With rVV10, we obtain for the (10-10) surface of U4ReOsAl6 [P-3m1] (13.6 Å film) a work function of 3.88 eV.
With PBEsol, we obtain for the (0 1 0) face of PdNiTe [Pnma] (5.6 Å film) a work function of 4.67 eV.
Calculations on the (1 0 0) face of La2Cu2Ga [Immm] (4.3 Å film) with HSE06 yield a work function of 2.82 eV.
With r2SCAN, we obtain for the (1 0 0) face of ordered Hf0.5Ti0.5NiSi [Pmn21] (7.4 Å film) a work function of 4.43 eV.
With LDA, we obtain for the (10-10) face of Sc3AsS2 [P-3m1] (9.6 Å film) a work function of 3.77 eV.
Calculations on a (11-20) film of YHf2N3 (about 10 Å thick (on the ordered crystal's own axes), with La for the outermost Y) with SG4 yield a work function of 2.48 eV.
With optB88-vdW, we obtain for the (1 1 0) face of AuGeP2 [I-42d] (3.9 Å film) a work function of 5.34 eV.
With r2SCAN, we obtain for the (1 1 0) face of MgPd2Cu [Fm-3m] (4.3 Å film) a work function of 4.30 eV.
With PBEsol, we obtain for the (1 0 0) face of Ta2Pd [Fmmm] (12.7 Å film) a work function of 4.09 eV.
With MS-B86bl, we obtain for the (1 1 0) face of In5S7 [C2/m] (3.6 Å film) a work function of 4.80 eV.
With PBEsol, we obtain for the (110) surface of Ba4CaAg [P4/mmm] (5.8 Å film) a work function of 2.34 eV.
With r2SCAN, we obtain for the (0 0 1) face of HfZrCu3 [Cmcm] (8.4 Å film) a work function of 4.03 eV.
Calculations on the (11-20) face of Mn4GaC2As [P-6m2] (7.3 Å film) with PBEsol yield a work function of 4.52 eV.
Calculations on a thin (100)-oriented layer of HfTaSi (about 11 Å thick (on the ordered crystal's own axes), with Nb for the outermost Ta) with BEEF-vdW yield a work function of 4.25 eV.
With HSE06, we obtain for the (1 1 0) face of Hf5Mn4Ru [P4/mmm] (6.7 Å film) a work function of 4.24 eV.
With MS-B86bl, we obtain for the (1 1 0) face of Cr3Pd2 [I4/mmm] (5.9 Å film) (remark: doubtful: the cells may be in different spin or electronic states, so their differences needn't come from the stated change) a work function of 4.35 eV.